DFT results

| Formula | Symmetry | Case | Theory | Result |
|---|---|---|---|---|
| TaSi (tantalum silicide) | P-6m2 | - | r²SCAN | density 10.93 g/cm³; average nearest-neighbor distance 2.650 Å; unit-cell parameter a 3.038 Å; c-axis length 3.973 Å; average distance from the Si site to its 12 nearest neighbors 2.844 Å |
| ScIn₃O₆ (scandium indium oxide) | Pmn2₁ | - | r²SCAN | density 7.035 g/cm³; average nearest-neighbor distance 2.125 Å; unit-cell parameter a 3.109 Å; length of lattice vector b 5.674 Å; c-axis length 12.99 Å; average distance between Sc and its 7 nearest neighbours 2.278 Å |
| YScZnAg | F-43m | - | r²SCAN | density 5.977 g/cm³; average nearest-neighbor distance 3.026 Å; unit-cell parameter a 6.988 Å; average distance from the Zn site to its 8 nearest neighbors 3.026 Å |
| intermetallic La₃RhAl₃Sn₂ | P-62m | - | r²SCAN | density 6.235 g/cm³; average nearest-neighbor distance 2.899 Å; unit-cell parameter a 7.533 Å; c-axis length 4.542 Å; average distance from the La site to its 11 nearest neighbors 3.376 Å |
| intermetallic LuRhAu₂ | P4/mmm | - | r²SCAN | density 15.96 g/cm³; average nearest-neighbor distance 2.853 Å; unit-cell parameter a 4.035 Å; c-axis length 4.294 Å; average distance from the Lu site to its 12 nearest neighbors 2.915 Å |
| ordered Mg₀.₄Cd₀.₂Zn₀.₄S | I-4m2 | - | r²SCAN | density 3.429 g/cm³; average nearest-neighbor distance 2.398 Å; unit-cell parameter a 3.943 Å; c-axis length 28.17 Å; average distance from the S site to its 4 nearest neighbors 2.424 Å |
| KCuSe (potassium copper selenide) | Cmcm | - | r²SCAN | density 2.933 g/cm³; average nearest-neighbor distance 2.589 Å; unit-cell parameter a 6.515 Å; length of lattice vector b 11.74 Å; c-axis length 5.379 Å; average distance from the Se site to its 2 nearest neighbors 2.260 Å |
| Y2SiTe | I41/amd | - | r²SCAN | density 5.027 g/cm³; average nearest-neighbor distance 2.899 Å; unit-cell parameter a 6.029 Å; c-axis length 12.12 Å; average distance from the Te site to its 6 nearest neighbors 3.080 Å |
| In4BPAs4 | Imm2 | - | r²SCAN | density 5.394 g/cm³; average nearest-neighbor distance 2.493 Å; unit-cell parameter a 4.048 Å; length of lattice vector b 4.069 Å; c-axis length 29.93 Å; average distance from the B site to its 4 nearest neighbors 2.274 Å |
| Ge₂SnS₂Te | P3m1 | - | r²SCAN | density 5.033 g/cm³; average nearest-neighbor distance 2.680 Å; unit-cell parameter a 4.001 Å; c-axis length 10.84 Å; average distance from the Ge site to its 6 nearest neighbors 2.895 Å |
| W3Ta8Mo | Immm | - | r²SCAN | density 16.89 g/cm³; average nearest-neighbor distance 2.793 Å; unit-cell parameter a 4.598 Å; length of lattice vector b 6.511 Å; c-axis length 13.76 Å; average distance between Mo and its 8 nearest neighbours 2.784 Å |
| L12 Mn3Ge | Pm-3m | +2.4% uniaxial strain along [001] | r²SCAN | density 7.211 g/cm³; average nearest-neighbor distance 2.656 Å; minimum first-shell distance around Mn 2.656 Å; longest Mn bond length in the first coordination shell 2.698 Å; mean transverse normal strain -0.699 % |
| intermetallic VPt₂ | Cmcm | - | GGA-PBEsol | density 17.16 g/cm³; average nearest-neighbor distance 2.659 Å; unit-cell parameter a 8.200 Å; length of lattice vector b 4.713 Å; c-axis length 4.418 Å; average distance from the Pt site to its 12 nearest neighbors 2.723 Å |
| CsAlC₂S₃O₃ | P1 | - | HSE | density 2.896 g/cm³; average nearest-neighbor distance 1.687 Å; unit-cell parameter a 4.880 Å; length of lattice vector b 5.257 Å; c-axis length 8.130 Å; nearest-neighbor distance averaged over O atoms 1.262 Å |
| InB4N3P2 | Imm2 | - | GGA-PBEsol | density 4.380 g/cm³; average nearest-neighbor distance 1.733 Å; unit-cell parameter a 3.053 Å; length of lattice vector b 15.09 Å; c-axis length 4.313 Å; average distance from the In site to its 2 nearest neighbors 2.062 Å |
| intermetallic ScZrCuZn | P4mm | - | r²SCAN | density 6.181 g/cm³; average nearest-neighbor distance 2.809 Å; unit-cell parameter a 3.253 Å; c-axis length 6.732 Å; average distance from the Cu site to its 14 nearest neighbors 3.019 Å |